Calculated properties

When the vacancy (V_Si) in diamond cubic elemental silicon (Fd-3m, #227) (net spin 1 μB at charge -1 and 0 μB at charge -2) is calculated with DFT-r2SCAN (remark: the spin is unsure; a lower electronic state was found; such values missed their lab check), the E(q = -1, Req of q = -2) − E(q = -1, Req of q = -1) is 0.12 eV and the E(q = -2, Req of q = -1) − E(q = -2, Req of q = -2) is 0.37 eV.
We ran DFT-r2SCAN on Ir substituting for Si (Ir_Si) in β-trisilicon tetranitride (net spin 1 μB at charge 0 and 2 μB at charge -1) (remark: the spin is unsure; such values missed their lab check) and found that its E(q = 0, Req of q = -1) − E(q = 0, Req of q = 0) is 0.69 eV, its Huang–Rhys factor S for relaxation in charge state 0 from the geometry of charge state -1 is 13, its effective mode energy in charge state 0, one-dimensional 0/-1 configuration coordinate is 41 meV, its E(q = -1, Req of q = 0) − E(q = -1, Req of q = -1) is 0.68 eV, its Huang–Rhys factor S for relaxation in charge state -1 from the geometry of charge state 0 is 14 and its effective mode energy in charge state -1, one-dimensional 0/-1 configuration coordinate is 39 meV.
We ran DFT-r2SCAN on a pair made of Mg substituting for Si and a C vacancy (Mg_Si–V_C) in 4H-carborundum (on the hexagonal site of Si and the quasi-cubic site of C, net spin 1 μB at charge +1 and 0 μB at charge 0) (remark: such values missed their lab check) and found that its E(q = +1, Req of q = 0) − E(q = +1, Req of q = +1) is 0.22 eV, its Huang–Rhys factor S for relaxation in charge state +1 from the geometry of charge state 0 is 3.3, its effective mode energy in charge state +1, one-dimensional +1/0 configuration coordinate is 49 meV, its E(q = 0, Req of q = +1) − E(q = 0, Req of q = 0) is 0.32 eV, its Huang–Rhys factor S for relaxation in charge state 0 from the geometry of charge state +1 is 4.6 and its effective mode energy in charge state 0, one-dimensional +1/0 configuration coordinate is 59 meV.
When a Pt interstitial (Pt_i) in quartz (silicon dioxide) (P3_221, #154) (net spin 1 μB at charge +1 and 0 μB at charge 0) is calculated with DD-r2SCAN (remark: such values missed their lab check), the E(q = +1, Req of q = 0) − E(q = +1, Req of q = +1) is 1.99 eV, the Huang–Rhys factor S for relaxation in charge state +1 from the geometry of charge state 0 is 100, the effective mode energy in charge state +1, one-dimensional +1/0 configuration coordinate is 17 meV, the E(q = 0, Req of q = +1) − E(q = 0, Req of q = 0) is 1.61 eV, the Huang–Rhys factor S for relaxation in charge state 0 from the geometry of charge state +1 is 78 and the effective mode energy in charge state 0, one-dimensional +1/0 configuration coordinate is 17 meV.
When Mn substituting for Hf (Mn_Hf) in monoclinic hafnium dioxide (net spin 3 μB at charge 0 and 4 μB at charge -1) is calculated with DFT-r2SCAN (remark: such values missed their lab check), the E(q = 0, Req of q = -1) − E(q = 0, Req of q = 0) is 1.11 eV, the Huang–Rhys factor S for relaxation in charge state 0 from the geometry of charge state -1 is 26, the effective mode energy in charge state 0, one-dimensional 0/-1 configuration coordinate is 37 meV, the E(q = -1, Req of q = 0) − E(q = -1, Req of q = -1) is 1.23 eV, the Huang–Rhys factor S for relaxation in charge state -1 from the geometry of charge state 0 is 30 and the effective mode energy in charge state -1, one-dimensional 0/-1 configuration coordinate is 36 meV.
When a N vacancy (V_N) in wurtzite gallium(III) nitride (P6_3mc, #186) (net spin 1 μB at charge +2 and 0 μB at charge +1) is calculated with DFT-r2SCAN (remark: one charge is never the lowest (negative U); one charge would lose its carrier to a band; from an extrapolated curve; such values missed their lab check), the E(q = +2, Req of q = +1) − E(q = +2, Req of q = +2) is 0.68 eV and the Huang–Rhys factor S for relaxation in charge state +2 from the geometry of charge state +1 is 28.
When a pair made of Li substituting for Zn and an In vacancy (Li_Zn–V_In) in indium gallium zinc oxide (P2/m, #10) (with its cations ordered, on the In site with 6 O neighbours at a mean 2.19 Å, net spin 3 μB at charge +1 and 2 μB at charge 0) is calculated with DD-r2SCAN (remark: the same atoms are lower as another defect; from an extrapolated curve; such values missed their lab check), the E(q = +1, Req of q = 0) − E(q = +1, Req of q = +1) is 1.14 eV and the Huang–Rhys factor S for relaxation in charge state +1 from the geometry of charge state 0 is 34.
When an In vacancy (V_In) in cubic indium sesquioxide (on the In site with 6 O neighbours at a mean 2.19 Å, net spin 0 μB at charge -1 and 1 μB at charge -2, in a metastable form at charge -1) is calculated with HISS (remark: one charge is never the lowest (negative U); a lower electronic state was found; from an extrapolated curve; such values missed their lab check), the E(q = -2, Req of q = -1) − E(q = -2, Req of q = -2) is 3.88 eV.
When Pd substituting for Al (Pd_Al) in sapphire (aluminium oxide) (net spin 1 μB at charge 0 and 2 μB at charge -1) is calculated with DFT-HSE06 (remark: such values missed their lab check), the E(q = 0, Req of q = -1) − E(q = 0, Req of q = 0) is 1.36 eV, the Huang–Rhys factor S for relaxation in charge state 0 from the geometry of charge state -1 is 20, the effective mode energy in charge state 0, one-dimensional 0/-1 configuration coordinate is 58 meV, the E(q = -1, Req of q = 0) − E(q = -1, Req of q = -1) is 1.49 eV, the Huang–Rhys factor S for relaxation in charge state -1 from the geometry of charge state 0 is 23 and the effective mode energy in charge state -1, one-dimensional 0/-1 configuration coordinate is 56 meV.